Computed values

crystal  symmetry  case  expt.  method  result
tetragonal Al3PSb2  I-4m2  shear strain of +3.38% between the [001] and [100] directions  -  DFT (PBEsol)  hole effective mass (harmonic mean over directions) 0.212 m_e; elastic strain energy 3.780 meV per atom; shear stress σs 1.374 GPa
cubic MoRuSi  F-43m  -  -  PET-OMAD-S (machine-learned potential)  V/N 15.8 A^3/atom
TlSe-type thallium indium selenide  -  -  band gap = 1.22 eV (single crystal, 300 K, indirect)  GW (G0W0 from PBE)  calculated energy gap 1.35 eV
hexagonal LuAuGe  P63mc  (0001) biaxial strain, ε = +4.5%  -  DFT (PBE)  density of states within about 0.2 eV of the Fermi energy 0.193 states/eV per atom